trigonal HfSiC2 (P3m1), P-on-C substitution (P_C) (next to 1 Hf and 3 Si), with 8.33% phosphorus / DFT-LDA (remark: doubtful) / net spin moment of the cell 0.009 μB / largest spin moment on one atom 0.001 μB
(110) cubic CrLiCsO4 surface (F-43m), 14.5 Å thick film / PBE0 (remark: doubtful) / calculated band gap 4.4 eV
CuAu-ordered GaP0.5As0.5 (P-4m2) / DFT (PBEsol) / lattice constant a 3.923 Å / lattice constant c 5.550 Å
hexagonal WC / DFT (PBE) / formation energy -0.2 eV per atom; vs experiment: formation enthalpy = -0.21 eV/atom (α, 298.15 K)
(111) vacancy-ordered double perovskite TiRb2Cl6 surface, 11.8 Å thick film / SCAN / calculated smallest direct gap 2.564 eV
In3Ga2Al3N8 (P3m1), neutral Al-on-Ga antisite (site 2 of 2), 48-atom cell / HSE06@PBE / calculated widest gap near the Fermi level 1.476 eV / calculated gap between filled and empty levels 1.476 eV
hexagonal SnC (P63mc), Ga-on-Sn substitution (Ga_Sn) (site 2 of 2), substitution level 1/16 / DFT-LDA (remark: doubtful: it includes the strain energy of another functional's geometry) / substitution energy 0.3 eV
orthorhombic Sn2LaNaO6 (Amm2) / HSE06@PBE / calculated band gap 2.9 eV
(11-20) rhombohedral NbTaLi2O6 surface (R-3), 7.7 Å thick film / DFT (PBEsol) / ionization energy 7.0 eV
rhombohedral Ga2AsBi (R3m), Sb-on-As substitution (Sb_As), substitution level 1/13 / DFT-LDA / lattice constant a 4.202 Å / lattice constant c 20.74 Å / mean distance from the doped site to its 4 nearest neighbours 2.646 Å / change in volume per atom 0.794 %
Mg2CdHgTe4 (P1), neutral Hg vacancy, 32-atom cell, from the pure elements / PBE+D3(BJ) (remark: doubtful: it includes the strain energy of another functional's geometry) / formation energy 2.1 eV
monoclinic WTaS4 (Cm), free-standing 2D crystal, 1L / PBE+D3(BJ) / work function 5.8 eV
LiCuIn2Te4 (I-4) / DFT (PBEsol) / shear modulus (Hill average) 14.88 GPa / Young's modulus (Hill average) 39.30 GPa / energy of mixing from CuInTe2 and LiInTe2 in the I-42d structure 5.103 meV/atom / Poisson's ratio (Hill average) 0.321 / longitudinal speed of sound in a polycrystal 3.215 km/s / transverse speed of sound in a polycrystal 1.651 km/s
tetragonal ordered InSb0.5As0.5 (P-4m2), neutral Sb-on-As antisite defect (Sb_As), vs. pure elements, 32 atoms/cell / DFT (r2SCAN) / formation energy 0.3 eV
orthorhombic ordered WS1.5Se0.5 (Pmc21) / SevenNet-0+D3(BJ) (machine-learned potential) / volume 18 Å³ per atom
Ga2AlSe2S, free-standing 2D crystal / DFT (PBE) / energy of mixing from Ga3Se2S and Al3Se2S as such sheets 2.354 meV/atom
trigonal ordered Ga0.625Al0.375N (P3m1) / DFT (PBE) / calculated widest gap near the Fermi level 2.301 eV / calculated gap between filled and empty levels 2.301 eV
hcp Ag (P63/mmc), In substituting for Ag, 4.17% In / DFT-LDA / density of states within about 0.4 eV of the Fermi level 0.297 states/eV per atom
monoclinic BiScSb2Te6 (Cm), free-standing 2D crystal, 3-layer stack / hybrid DFT (HSE06) / calculated band gap 0.3 eV
tetragonal TaGaSr2O6 (I4/m), N-on-O substitution (N_O) (4-fold site), substitution level 1/18 / DFT (r2SCAN) / net spin moment of the cell 1 μB / largest spin moment on one atom 0.623 μB
PdSeS (Pca21), (010) surface, 5.7 Å film / optB88-vdW / work function 4.9 eV
(010) monoclinic ordered Ge2.5Si1.5C surface (Cm), 7.3 Å thick film / DFT (PBE) / calculated smallest direct gap 0.434 eV
BaSrTi2O6 (Pm), neutral Ti vacancy, 30-atom cell, from the pure elements / DFT (PBEsol) / formation energy 15.0 eV
trigonal SnSi2Ge3 (P3m1), neutral Ge monovacancy (V_Ge) (next to 4 Si), vs. pure elements, 24 atoms/cell / DFT (PBE) / formation energy 2.4 eV
orthorhombic MoZrS4 (Pmma), neutral S monovacancy (V_S) (next to 1 Mo and 2 Zr), 24-atom supercell / rSCAN / density of states within about 0.4 eV of the Fermi level 0.446 states/eV per atom
(110) tetragonal NiCoFe2 surface (P4/mmm), 8.1 Å thick film / DFT (PBE) (remark: doubtful: the cells may differ in a second way, such as a distortion that only some of them made, so their differences needn't come from the stated change) / magnetic moment 2.0 μB per atom
cubic ordered Sn0.75Si0.25C (P-43m), neutral Sn-on-Si antisite defect (Sn_Si), vs. pure elements, 32 atoms/cell / PET-OMAD-S (machine-learned potential) / formation energy 1.7 eV
SiAs2O7 (P21/c) / DFT (r2SCAN) (remark: doubtful: it includes the strain energy of another functional's geometry) / formation energy -1.6 eV per atom
rutile-type PdF2 (P42/mnm) / DFT-LDA / density of states within about 0.2 eV of the Fermi level 0.765 states/eV per atom
delafossite CuInO2 (R-3m), (11-20) surface, 5.0 Å film / vdW-DF-cx / electron affinity 4.4 eV
ZnTi2, film with its surfaces parallel to the (001) planes, thickness t ≈ 11 Å / DFT (PBEsol) / lattice constant a 2.964 Å / mean distance to the nearest neighbour 2.702 Å / height between the outermost atoms 8.705 Å
NaAgClBr (R3m), Pb substituting for Ag, 14.3% Pb / DFT (PBE) / lattice constant a 4.196 Å / lattice constant c 20.19 Å / mean distance from the doped site to its 6 nearest neighbours 2.992 Å / change in volume per atom 5.196 %